First-principles data

formula	space group	case	functional	remark	result
RuO(cymene) adsorbed on Ru(10-11)	-	cymene: p-cymene	RPBE//rev-vdW-DF2	the same calculation in rev-vdW-DF2 missed its lab check; an adsorbate's ring lies on the surface, and has nearly left its metal	E_f (vs. Ru(s), CH4(g), H2O(g), H2(g)) 10.55 eV
La_i in amorphous SrTiO3	-	charge +3, Fermi level at mid-gap, mean over cells' lowest sites	PBEsol on r2SCAN geometries	not checked against measurements; a learned potential made the glass	incorporation energy with respect to bulk La -5.09 eV; incorporation energy relative to an isolated La atom -9.83 eV
AlN	P63mc, No. 186	cleavage through a sheet of C on Al sites in the (10-10) plane, wurtzite structure, 1.62 C per nm² or 1 per 4 primitive cells of the plane, neutral cell, cut between atomic planes 1.79 Å apart, with Al and N outermost on both sides	DFT (r2SCAN)	on a k-mesh that may miss the band edges	calculated E_g with the two halves rigidly pulled apart by 2.2 Å 1.19 eV
isolated Sn adatom at the A step of stepped Re(0001) (square microfacet)	-	-	RPBE	the same calculation in r2SCAN+rVV10 missed its lab check on metal adatoms	adsorption energy of the adatom attached to the step from the lower terrace, free-atom reference (negative = bound) -4.495 eV
formation of Ti(CH3)Cl2 and SiH3Cl from Ti(CH3)Cl3 and SiH3 via gas-phase abstraction	-	-	transition-state theory with Eckart tunneling on r2SCAN-D4//ωB97X-D3(BJ)	not checked against measurements; overstated, as the saddle lies below the reactants	log10 rate constant (cm3 molecule-1 s-1, 100 °C, high-P limit) -13.2; log10 rate constant (cm3 molecule-1 s-1, 200 °C, high-P limit) -13.3; log10 rate constant (cm3 molecule-1 s-1, 300 °C, high-P limit) -13.3; log10 rate constant (cm3 molecule-1 s-1, 400 °C, high-P limit) -13.3
F absorbed interstitially just under the Al-terminated NiAl(100) surface	-	1.5 F atoms/nm², most stable site up to 2.15 Å deep	rev-vdW-DF2	-	F height above the topmost atoms of the clean surface -2.03 Å; F–Al nearest-neighbour distance 1.87 Å; F–Ni nearest-neighbour distance 2.16 Å; Bader effective charge of F -1.03 e
bare Cu(100)	-	N atom (in NH2; bonded to 2 H, and to 2 Cu of the surface) of the adsorbed product of the step NH3 → NH2* + H* (NH3 dissociates at a bond to H), coverage 0.99 per nm²	PBEsol ΔSCF on r2SCAN+rVV10 geometries	the product may have lower forms	BE(N 1s) relative to the Fermi edge with single-line experimental calibration 397.67 eV
reaction HfH(cyclo[CCHCHCHCH])Cl* → HfHCl* + cyclo[CCHCHCHCH]* on Hf/N-terminated HfN(100)	-	-	rev-vdW-DF2	DFT didn't follow the whole path	TS Hf···C distance (bond cleavage) 4.24 Å; magnitude of the imaginary vibrational wavenumber at the saddle point, slab kept rigid 47 cm-1; transition-state net Bader charge of the adsorbate -1.57 e; ZPVE correction to the forward barrier height -0.10 eV
amorphous oxide with a metal composition of In:Ga:Zn = 3:1:1	-	O atom (bonded to 3 In; 2.59 Å from the defect) at interstitial H (charge +1; as a hydroxyl; nearest metals In at 2.5 Å, Ga at 2.6 Å, In at 2.7 Å, In at 2.7 Å and In at 2.7 Å)	HSE06 on r2SCAN geometries	such values missed their lab check; a learned potential made the glass	¹⁷O quadrupole coupling C_Q (eQV_zz/h) 6.92 MHz
individual In atom on the (110) surface of Ta	-	-	transition-state theory on r2SCAN+rVV10	this method missed its lab check on barriers	surface-diffusion hop rate per path, lowest-barrier direction, 25 °C 7.5e+09 s⁻¹; surface-diffusion hop rate per path, lowest-barrier direction, 100 °C 2.3e+10 s⁻¹; surface-diffusion hop rate per path, lowest-barrier direction, 250 °C 7.8e+10 s⁻¹
ZnO	-	aluminum–silver complex (Al_Zn–Ag_Zn), charge +1, spin 1/2, about C1 symmetry, nucleus: O with 3 Zn at 1.94 to 1.99 Å and 1 Ag at 2.13 Å, 2.13 Å from the atom with the most spin	hybrid DFT (HSE06)	-	net p-electron spin within the atom's projector augmented-wave sphere 0.085 electrons
an O vacancy holding one H in amorphous Al-Sn-Zn oxide (Al:Sn:Zn = 1:2:4)	-	Fermi level at the conduction band minimum, against ½O2 and ½H2	DD-PBE0	a learned potential made the glass; not checked against measurements	standard deviation of the site-dependent formation energy for the charge state q = +1 0.19 eV
B on Si's site with added H near the interface of Si4O5N2 on Si(001)	-	1.1 Å into the Si from interface 1	hybrid DFT (HSE06)	one site in one model	net spin moment of the cell at charge +1 1 μ_B; peak single-atom spin from Hirshfeld population analysis, on Si, in the +1 charge state 0.52 μ_B
anatase TiO2	I41/amd	Co on Ti's site, charge 0, spin 1/2, about C2v symmetry, nucleus: Ti with 6 O at 1.94 to 1.96 Å, 3.74 Å from the atom with the most spin, mean of 2 alike	DD-PBE0 on HSE06 geometries	hardly checked against measurements for such a metal; a lower, rearranged state exists	A_iso(⁴⁷Ti) -2.30 MHz; dipolar hyperfine constant T for ⁴⁷Ti (A∥ = a_iso + 2T) -0.45 MHz
gaseous SnMe3(NSi2H6)	-	name: (disilylamido)trimethyltin	binary-encounter-Bethe (BEB) theory on G0W0 levels//ωB97X-D3(BJ)	not checked against measurements	k_iz (Maxwellian, T_e = 2 eV) 6e-16 m³/s; k_iz (Maxwellian, T_e = 3 eV) 5.2e-15 m³/s; k_iz (Maxwellian, T_e = 5 eV) 3.5e-14 m³/s; k_iz (Maxwellian, T_e = 10 eV) 1.8e-13 m³/s
V_O–2H complex near the interface of a-Al2O3 on a-SiO2	-	0.5 Å into the amorphous SiO2 from interface 1	hybrid DFT (HSE06)	one site in one model	net spin moment of the cell at charge 0 0.00 μ_B
interstitial O in amorphous In-Ga oxide (In:Ga = 1:5)	-	at a site where it rests at charge 0 as a peroxide ion, with O bonded to Ga at 2.00 Å, Ga at 2.09 Å, and O bonded to Ga at 1.87 Å, Ga at 1.99 Å, Fermi level at the conduction band minimum, against ½O2	DD-PBE0	a learned potential made the glass; not checked against measurements, and a related check on crystals missed; one site in one model; includes a lasting rearrangement of the glass	defect formation energy, q = 0 1.13 eV
Al2O3 on (0001)-oriented Al0.25Ga0.75N	-	N dangling bond (backed by two Ga and one Al) with S in place of the N (charge 0; 0.6 Å into the Al0.25Ga0.75N from the interface at the N face (000-1) of Al0.25Ga0.75N; nearest its centre are S at 0.0 Å, Al at 2.2 Å and Ga at 2.3 Å) in a stack	PBEsol on HSE06 geometries	atoms' shifts narrowly missed their lab check; one small model of the interface; the glass has partly ordered	initial-state contribution to the defect-induced N 1s binding-energy shift of an atom 3.3 Å from the defect's center 0.00 eV; defect-induced chemical shift of the nitrogen 1s binding energy (initial state, one atom, lower-valued of 2 environments at 3.4 Å from the defect centre) 0.03 eV; change in N 1s binding energy on introducing the defect (initial-state model, single atom, higher in value of 2 kinds of site 3.4 Å from the defect centre) 0.12 eV; defect-induced ΔE_B(N 1s) (initial state, averaged over 2 atoms 3.5 Å from the defect center) 0.13 eV; initial-state contribution to the defect-induced Al 2p binding-energy shift of an atom 3.5 Å from the defect's center 0.02 eV
N2H4* → 2 NH2* on F-precovered Mo(321) (10.8 F/nm²)	-	1.11 nm² cell	harmonic transition-state theory on RPBE//rev-vdW-DF2	any barrier to entering the layer is left out	log₁₀ of the reaction probability per gas-surface collision at 300 °C, without blocking by the layer -7.6
added bromine atom in amorphous Ti35Si22N43	-	in one cell, at the highest saddle of the easiest endless path, with nearby atoms Ti 2.40, Ti 2.42, Ti 2.44, N 2.57, Ti 2.59, N 2.71, Ti 2.74 Å away, without zero-point energy	RPBE on rescaled r2SCAN geometries	not checked against measurements; a saddle's energy may be too low, if the glass itself settled; for H in metallic glasses such barriers are mostly above the measured ones; a learned potential made the glass	activation energy for permeation per atom relative to Br2 gas 4.80 eV
a free-standing (001) film of 6 cation layers cut from polar orthorhombic (Pca21) ZrO2	-	polar axis c, 1×2 cell, with 2 × (OH⁻ added on the positive face and H⁺ added on the negative face), doped with 1 Ba for Zr and 1 O vacancy per 53 Å² cell, dopants in the outermost cation layer at the polarization's negative face	LDA on r2SCAN+rVV10 geometries	not checked against measurements; includes a lasting rearrangement of the host	solution energy per Ba, taking up rock-salt BaO and giving off monoclinic ZrO2 -2.153 eV per Ba
amorphous LaAlO3	-	reaction Al-O + H2S → Al-SH + H-O of one molecule with one Al-O bond, at one 1.8 Å bond picked for a low transition state and for a low product, with the attacked Al bonded to 4 O, and the leaving O to 1 Al and 2 La at angles of 105° and 107° to the bond, in the product	r2SCAN+rVV10	a learned potential made the glass; other bonds change too; the molecule falls apart with no barrier; the attacked bond doesn't fully break	distance between the attacked Al and the leaving O 1.83 Å; Al–S distance (attacked atom to the molecule's S) 2.88 Å; distance between the attacking molecule's sulfur and the transferring hydrogen 2.02 Å; separation between the departing oxygen and the hydrogen being transferred 0.99 Å
clean, 2×1-reconstructed (001) face of germanium	-	band of the Ge-H stretch of GeH bonded to three Ge (one mode per cell) at the reacting site after the step PH3(g) → PH2* + H* (at the two atoms of one dimer (bare Ge and bare Ge)), 2.6 nm² cell	rev-vdW-DF2	the product may have lower forms	bond length averaged over the stretching bonds 1.559 Å
Si2N2O	Cmc21, No. 36	nitrogen–nitrogen complex (N_O–N_O), charge +1, spin 1/2, about Cs symmetry, nucleus: N with 3 Si at 1.70 to 1.73 Å, 2.75 Å from the atom with the most spin, mean of 2 alike	hybrid DFT (HSE06)	-	net p-electron spin within the atom's projector augmented-wave sphere 0.010 electrons
cassiterite (SnO2)	-	rhenium replacing tin, net spin 1 μB at charge +2 and 2 μB at charge +1	DD-r2SCAN + one-dimensional multiphonon theory with HSE06 coupling	other routes probably dominate; such values missed their lab check badly, and real capture can be far faster	electron capture cross section by direct multiphonon emission at room temperature for the defect in charge state +2 6.7e-22 cm²
surface reaction SiH3N(CH3)2* → SiH2N(CH3)2* + H* on silicon-terminated tetragonal MoSi2(112) precovered with 8.1 CO/nm²	-	1.24 nm² cell	RPBE//rev-vdW-DF2	the layer has a lower arrangement that the search missed; the surface itself rearranges; counts from the reactant's rearranged layer; the top may be too high, as its layer is in a higher form than the reactant's; may include a further rebuilding of the surface; only an estimate, as no saddle converged	E_TS − E(gas-phase reactant) 1.27 eV
bilayer of H-MoSeTe (Te-Mo-Se from the bottom) on H-MoSeTe (Se-Mo-Te from the bottom) sliding from AbA BcB to AbA CaC stacking	-	sites lettered from the bottom, anions in capitals	rev-vdW-DF2	not checked against measurements; sensitive to the choice of valence shells	energy per unit length of a shear soliton (FK model) 0.869 eV/nm; γ_DW (tensile, Frenkel-Kontorova) 1.383 eV/nm; tensile domain wall thickness in the FK model 5.92 nm
GaN	-	tin–manganese complex (Sn_Ga–Mn_Ga), charge +1, spin 2, about C1 symmetry, nucleus: Ga with 4 N at 1.94 to 1.95 Å, 3.12 Å from the atom with the most spin, mean of 2 alike	DD-PBE0 on HSE06 geometries	-	nuclear quadrupole coupling constant (NQCC) of gallium-69 3.73 MHz; Voronoi spin population of the atom 0.012 electrons
IrSi	Pnma	Re migration by the interstitial mechanism, axes b < a < c	DFT (r2SCAN)	not checked against measurements	energy barrier for migration parallel to [010] 2.20 eV; migration barrier in all three dimensions 2.51 eV; dissolution energy of Re at the rate-limiting saddle point (reference: bulk rhenium) 5.19 eV
Ni(H2PO4)2(H2O)4(aq) + H2PO4⁻ = Ni(H2PO4)3(H2O)3⁻ + H2O	-	ligand, in any protonation state: phosphate	PBE0-D3(BJ)/SMD//B3LYP-D4 with 12 explicit outer waters	the same calculation in ωB97M-V/SMD missed its lab check; the method's mean absolute error on like measurements is 3.3 log units	binding constant expressed as log10 K at 25 °C 2.0
NbSi2	P6222, No. 180	C trapped at a vacancy of Nb, C next to 4 Si, including the vacancy's formation, C taken from CH4 with release of H2, removed Nb referred to the pure element	RPBE on rescaled r2SCAN geometries	not checked against measurements	energy of solution ΔE_sol (ZPE not included) 6.89 eV; ΔE_sol (with r2SCAN ZPE correction) 6.34 eV
amorphous In-Zn mixed oxide with a molar In-to-Zn ratio of 1:1	-	Zn atom (neighbours O at 1.97, 1.98, 2.02 and 2.10 Å; nearest metal Zn at 2.95 Å; 2.08 Å from the defect) at an O vacancy (charge +2; the missing O was bonded to 2 In and 2 Zn; nearest metals Zn at 2.1 Å, In at 2.3 Å, Zn at 2.5 Å, In at 3.0 Å and In at 3.6 Å)	LAK on r2SCAN geometries	such values missed their lab check; a learned potential made the glass; includes a lasting rearrangement of the glass	⁶⁷Zn quadrupolar coupling constant C_Q 26.7 MHz; quadrupolar asymmetry 0.31